First-principles data

[PBEsol] CaCuPtGe2 [I-4m2]: density of states within about 0.2 eV of the Fermi level = 0.455 states/eV per atom, shear modulus (Hill average) = 28.43 GPa, Young's modulus (Hill average) = 77.79 GPa, elastic constant C11 = 149.2 GPa, elastic constant C12 = 48.52 GPa, elastic constant C13 = 85.26 GPa
[LDA] MnAuAg [I4mm], (110) surface, 11.8 Å film: work function = 4.8 eV
[r2SCAN] TaSn2Se6 [C2/m, no. 12], sheet, 2L: work function = 5.3 eV
[r2SCAN] LiFeC2O6 [R-3, no. 148] (remark: not the ground state): largest spin moment on one atom = 4.108 μB
[BEEF-vdW] Hf2FeIr [Fm-3m]: density of states within about 0.4 eV of the Fermi level = 0.522 states/eV per atom, spin polarisation near the Fermi level = 44.10 %, largest spin moment on one atom = 1.360 μB
[LDA] Sr6SiSn2 [P-62m], (10-10) surface, 14.9 Å film: work function = 1.1 eV
[optB88-vdW] Ti2W [I4/mmm, no. 139], (110) surface, film thickness 13.5 Å (remark: doubtful: it includes the strain energy of another functional's geometry): surface energy = 2.2 J/m²
[HSE06] MgCN2 [R-3m, no. 166], (10-10) surface, film thickness 5.6 Å (remark: doubtful: the cells may differ in a second way, such as a distortion that only some of them made, so their differences needn't come from the stated change): electron affinity = 3.5 eV
[r2SCAN] K3Au3As2 [R-3m, no. 166]: lattice constant a = 6.141 Å, lattice constant c = 20.32 Å
[HSE06] thortveitite-type Sc2Ge2O7 [C2/m, no. 12], Be replacing Ge, on 1 of 6 sublattice sites: substitution energy = 3.2 eV
[PET-OMAD-S (machine-learned potential)] TiMo4 [R-3m, no. 166]: energy of formation = -0.1 eV per atom
[r2SCAN+D3(BJ)-ATM] CaCu2As2 [P-3m1, no. 164], Ge replacing As, on 1 of 18 sublattice sites: substitution energy = 0.9 eV
[PBEsol] TiPdSi [Pnma, no. 62], (010) surface, film thickness 3.7 Å: surface energy = 2.2 J/m²
[r2SCAN+rVV10] HfTiMnRh [P4mm, no. 99], (110) surface, film thickness 6.5 Å (remark: doubtful): density of states within about 0.2 eV of the Fermi level = 0.833 states/eV per atom, spin polarisation near the Fermi level = -42.87 %, largest spin moment on one atom = 3.354 μB
[r2SCAN] Ag5Al7 [Pm], Cd substituting for Ag (site 1 of 4), 1 in 10: substitution energy = 0.5 eV
[PBEsol] PdSe2 [Pa-3], Ni substituting for Pd, 1 in 8: density of states within about 0.4 eV of the Fermi level = 0.581 states/eV per atom
[PET-OMAD-S (machine-learned potential)] Hf2Nb2Zn [I4/mmm, no. 139]: bulk modulus = 115 GPa
[LDA] AsP3, Pb replacing As in a sheet, on 1 of 12 sublattice sites (remark: doubtful): work function = 5.4 eV
[r2SCAN] CaPb3Ge2O8 [C2, no. 5]: energy of formation = -1.8 eV per atom
[r2SCAN] Y6In5Ga [Cmmm], (010) surface, 15.6 Å film: work function = 3.8 eV
[PBEsol] MnVFe16Pd6 [Fmmm, no. 69] (remark: doubtful): net moment = 1.8 μB per atom
[optB88-vdW] Nb2S [C2/m, no. 12], Se replacing S (site 1 of 2), on 1 of 12 sublattice sites: density of states within about 0.4 eV of the Fermi level = 0.592 states/eV per atom
[SCAN0] gamma-Y2Si2O7 [P21/c], Sb substituting for Si, 1 in 8 (remark: doubtful): theoretical widest gap near the Fermi level = 3.099 eV
[mBEEF] K2Sb2STe3 [P1, no. 1] (remark: doubtful): hole mass (harmonic mean over directions) = 1.802 m_e